[mBEEF] Al4Co in I4/mmm, tetragonal: density of states within about 0.4 eV of the Fermi level = 0.408 states/eV per atom
[HSE] Ni3Sn2Zr2(11-20) surface in R3m, rhombohedral, 8.7 Å thick (remark: doubtful: it includes the strain energy of another functional's geometry): surface energy = 1.8 J/m²